Simulation summary

According to PBE0-D3(BJ)//ωB97X-D3(BJ), the gas-phase ion-pair formation e⁻ + InMe2(SH) → InMe2⁺ + SH⁻ + e⁻ (remark: not checked against measurements) has a 0 K thermochemical threshold energy of 6.98 eV.

At the transition-state theory on r2SCAN+rVV10 level, the reaction iPrOH → C3H7O* + H* (by C-H scission; iPrOH = isopropanol) on clean tungsten (110) surface (in-plane cell area 1.13 nm², pressure of the gas 10 Pa) (remark: this method missed its lab check on sticking probabilities; a lower path may exist; assumes that the H is carried off; with estimated vibrations) shows a lg(r_net / s⁻¹) per site, competing pathways excluded, T = 150 °C of 4.5, a lg(r_net / s⁻¹) per site, competing pathways excluded, T = 250 °C of 4.5, a lg(r_net / s⁻¹) per site, competing pathways excluded, T = 350 °C of 4.4 and a lg(r_net / s⁻¹) per site, competing pathways excluded, T = 450 °C of 4.3.

At the r2SCAN with semicore states level, an O atom (bonded to 3 Ga at 1.83 to 1.98 Å) in amorphous Ga2O3 (defect-free, quenched sample 2) (remark: such values missed their lab check; a learned potential made the glass) shows a C_Q (e²qQ/h) of ¹⁷O of 5.22 MHz.

At the r²SCAN level, an H atom (neighbours Ga at 1.55 Å (which has 3 O), Ga at 2.00 Å (4 O); nearest O at 2.24 and 2.72 Å) at an O vacancy holding one H (charge 0; as H on metal; the missing O was bonded to 3 Ga; nearest metals Ga at 1.9 Å, Ga at 1.9 Å, Ga at 2.5 Å, Ga at 3.3 Å and Ga at 3.3 Å) in In-Ga-Zn oxide (amorphous, 1:3:2 metal atomic ratio) (remark: not checked against measurements; a learned potential made the glass; this form is never the stable one in HSE06) shows a ¹H a_iso of 5.6 MHz, a principal hyperfine parameter A_ii of ¹H (smallest in magnitude) of 4.0 MHz, an A_mid(¹H) (hyperfine principal value of intermediate magnitude) of 4.9 MHz and a ¹H hyperfine coupling tensor principal component (largest in magnitude) of 7.9 MHz.

At the optB88-vdW//rev-vdW-DF2 level, the decomposition AlBr2Cl* → AlBrCl* + Br* over Al-terminated γ-TiAl(110) (remark: this method puts whole depositions too far uphill) shows a reaction energy with each species adsorbed separately of 0.08 eV.

At the PW6B95-D3(BJ)//ωB97X-D3(BJ) level, the pre-reaction complex for the gas-phase abstraction reaction Ga(CH3)3 + CH3 → Ga(CH2)(CH3)2 + CH4 (in the doublet electronic state) (remark: not checked against measurements) shows a relative enthalpy at 298 K (vs. separated reactants) of -18.2 kJ mol⁻¹.

At the HSE06 on r2SCAN+rVV10 geometries level, ferroelectric Pca21-phase HfO2 with uncompensated V_O (1.56% of O sites) (-2% biaxially strained (111) film, modeled with a cell of Hf32O63) (remark: not checked against measurements) shows a theoretical energy band gap (counting any defect levels) of 2.9 eV.

At the harmonic transition-state theory on r2SCAN+rVV10//rev-vdW-DF2 level, the reaction Al(CH3)3Cl* + RhCl2* → Al(CH3)2Cl* + Rh(CH3)Cl2* on Rh(111) (remark: the same calculation in rev-vdW-DF2 missed its lab check on barriers; a pose with a barely broken bond is lower; only an estimate, as no saddle converged; the slab's lower magnetic state isn't used; further bonds break past the saddle) shows a common logarithm of the rate constant of the forward reaction in s⁻¹ per site, at 200 °C and unit coverages of 10.2, a common logarithm of the rate constant of the forward reaction in s⁻¹ per site, at 300 °C and unit coverages of 10.5 and a common logarithm of the rate constant of the forward reaction in s⁻¹ per site, at 400 °C and unit coverages of 10.7.